When orthorhombic In₄S₃ in Pnnm, orthorhombic (temperature: 600, bands: hse06, carriers: holes, doping: 19) is calculated with AMSET without the carriers' screening of phonons (r²SCAN's bands fitted to HSE06's, with spin-orbit coupling), the AMSET-predicted Seebeck coefficient α at n_h = 10¹⁹ cm⁻³ and T = 600 K is 308 μV K⁻¹, the maximum p-type power factor at 600 K from AMSET is 4.9 μW/(cm K²), the peak thermoelectric power factor (PF) for holes along the most favorable axis calculated with AMSET at 600 K is 8.1 μW/(cm K²), the ratio of the maximum p-type power factor along the best axis to the worst-axis power factor at the same carrier concentration (AMSET, 600 K) is 3.2 and the figure of merit zT at 600 K and optimal hole doping, using an assumed value of κ_l is 0.25.
We ran AMSET without the carriers' screening of phonons (r²SCAN's bands fitted to HSE06's, with spin-orbit coupling) on orthorhombic NaAlBiSb₃ in Pnma, orthorhombic (temperature: 600, bands: hse06, carriers: holes, doping: 19) and found that its AMSET-predicted Seebeck coefficient α at n_h = 10¹⁹ cm⁻³ and T = 600 K is 228 μV K⁻¹, its maximum p-type power factor at 600 K from AMSET is 9.8 μW/(cm K²), its peak thermoelectric power factor (PF) for holes along the most favorable axis calculated with AMSET at 600 K is 16.9 μW/(cm K²), its ratio of the maximum p-type power factor along the best axis to the worst-axis power factor at the same carrier concentration (AMSET, 600 K) is 24.6 and its figure of merit zT at 600 K and optimal hole doping, using an assumed value of κ_l is 0.44.
When chalcopyrite MgSnSb₂ (temperature: 600, bands: hse06, carriers: holes, doping: 19) is calculated with AMSET without the carriers' screening of phonons (r²SCAN's bands fitted to HSE06's, with spin-orbit coupling), the AMSET-predicted Seebeck coefficient α at n_h = 10¹⁹ cm⁻³ and T = 600 K is 339 μV K⁻¹, the maximum p-type power factor at 600 K from AMSET is 27.0 μW/(cm K²), the peak thermoelectric power factor (PF) for holes along the most favorable axis calculated with AMSET at 600 K is 27.1 μW/(cm K²), the ratio of the maximum p-type power factor along the best axis to the worst-axis power factor at the same carrier concentration (AMSET, 600 K) is 1.0 and the figure of merit zT at 600 K and optimal hole doping, using an assumed value of κ_l is 0.92.
When triclinic (Se₄S₂)(Se₆)₂ in P-1, triclinic is calculated with AMSET without the carriers' screening of phonons (r²SCAN's bands fitted to HSE06's, with spin-orbit coupling), the AMSET-predicted Seebeck coefficient α at n_h = 10¹⁹ cm⁻³ and T = 600 K is 583 μV K⁻¹ and the Fröhlich scattering rate for holes in the pristine material at 600 K is 108.3 per ps.
When Ag2CdSiTe4 in I-4 (temperature: 600, bands: hse06, carriers: holes, doping: 19) is calculated with AMSET without the carriers' screening of phonons (r²SCAN's bands fitted to HSE06's, with spin-orbit coupling), the AMSET-predicted Seebeck coefficient α at n_h = 10¹⁹ cm⁻³ and T = 600 K is 395 μV K⁻¹, the maximum p-type power factor at 600 K from AMSET is 15.7 μW/(cm K²), the peak thermoelectric power factor (PF) for holes along the most favorable axis calculated with AMSET at 600 K is 15.9 μW/(cm K²), the ratio of the maximum p-type power factor along the best axis to the worst-axis power factor at the same carrier concentration (AMSET, 600 K) is 1.0 and the figure of merit zT at 600 K and optimal hole doping, using an assumed value of κ_l is 0.64.
We ran AMSET without the carriers' screening of phonons (r²SCAN's bands fitted to HSE06's, with spin-orbit coupling) on monoclinic AuS (gold monosulfide) in C2/m, monoclinic (temperature: 600, bands: hse06, carriers: holes, doping: 19) and found that its AMSET-predicted Seebeck coefficient α at n_h = 10¹⁹ cm⁻³ and T = 600 K is 413 μV K⁻¹, its maximum p-type power factor at 600 K from AMSET is 32.6 μW/(cm K²), its peak thermoelectric power factor (PF) for holes along the most favorable axis calculated with AMSET at 600 K is 41.3 μW/(cm K²), its ratio of the maximum p-type power factor along the best axis to the worst-axis power factor at the same carrier concentration (AMSET, 600 K) is 1.8 and its figure of merit zT at 600 K and optimal hole doping, using an assumed value of κ_l is 1.12.
When rhombohedral Cu₃Au₃Ta₂Te₈ in R3m, rhombohedral (temperature: 600, bands: hse06, carriers: holes, doping: 19) is calculated with AMSET without the carriers' screening of phonons (r²SCAN's bands fitted to HSE06's, with spin-orbit coupling), the AMSET-predicted Seebeck coefficient α at n_h = 10¹⁹ cm⁻³ and T = 600 K is 353 μV K⁻¹, the maximum p-type power factor at 600 K from AMSET is 29.1 μW/(cm K²), the peak thermoelectric power factor (PF) for holes along the most favorable axis calculated with AMSET at 600 K is 31.0 μW/(cm K²), the ratio of the maximum p-type power factor along the best axis to the worst-axis power factor at the same carrier concentration (AMSET, 600 K) is 1.2 and the figure of merit zT at 600 K and optimal hole doping, using an assumed value of κ_l is 1.11.
We ran AMSET without the carriers' screening of phonons (r²SCAN's bands fitted to HSE06's, with spin-orbit coupling) on BaSn5S6 in Pmn21 (temperature: 600, bands: hse06, carriers: holes, doping: 19) and found that its AMSET-predicted Seebeck coefficient α at n_h = 10¹⁹ cm⁻³ and T = 600 K is 477 μV K⁻¹, its maximum p-type power factor at 600 K from AMSET is 3.7 μW/(cm K²), its peak thermoelectric power factor (PF) for holes along the most favorable axis calculated with AMSET at 600 K is 5.9 μW/(cm K²), its ratio of the maximum p-type power factor along the best axis to the worst-axis power factor at the same carrier concentration (AMSET, 600 K) is 3.0 and its figure of merit zT at 600 K and optimal hole doping, using an assumed value of κ_l is 0.21.